First-principles data

crystal & space group & system & functional & remark & result \\
\hline
bare monoclinic HfO2(-111) & - & C atom (bonded to 3 H and N; one of 2 alike) of intact adsorbed HNMe2, coverage 0.76 per nm² & HSE06 ΔSCF on r²SCAN+rVV10 geometries & its lab check passed, but had no case like this & C 1s core ionization energy (relative to the vacuum level of the surface with no adsorbate, calibrated using one experimental peak) 291.36 eV \\
wurtzite BeO & P63mc & Br migration by the interstitial mechanism, path: the lowest for long-range travel within one plane, charge +1 & r2SCAN & not checked against measurements & migration energy ΔEm 2.12 eV \\
amorphous InGaZnO4 with 6.9 OH per nm² & - & band of the antisymmetric C-H stretch of CH3 bonded to C (6 modes per cell) at the reacting site before the step O-H* + O-SiH2(NHtBu)* → (O)2SiH2* + tBuNH2 (earlier: SiH2(NHtBu)2 binds at O-H and loses NHtBu as tBuNH2), 1.2 nm² cell & r²SCAN+rVV10 & not checked against measurements; one small patch, and a learned potential made the glass & absolute IR intensity A per cell (E-field perpendicular to the surface) 40 km/mol \\
amorphous GeO2 & - & one HF molecule, at one cell's bottleneck, in a ring of 11 Ge and 11 O atoms, centred 2.02 Å from the nearest atom of the undisturbed glass, closest contact H to O 1.41 Å & PBE0-D3(BJ) on r²SCAN+rVV10 geometries & not checked against measurements; a learned potential made the glass & percolation barrier for permeation through the glass, measured from the free gas 0.41 eV; bottleneck energy of the easiest diffusion path through the glass, relative to the most stable site 0.85 eV \\